Computed values

Crystal & Functional & Remark & Thermochemical threshold energy at 0 K [eV] \\
\hline
gas-phase electron-impact dissociative ionization e + TeOBr → TeO⁺ + Br + 2e & PBE0-D3(BJ)//ωB97X-D3(BJ) & not checked against measurements & 11.57 \\